Calculated properties

Calculations on BaNb(PO4)2 in C2/m with DFT (r2SCAN) yield a volume per atom of 14.6 Å3/atom.